DFT results

Within RS-DDH, MgCd2S3 (space group #164) (+4.5% biaxial strain in the (0001) plane, other dimensions held) is found to have a calculated band gap Eg of 1.83 eV.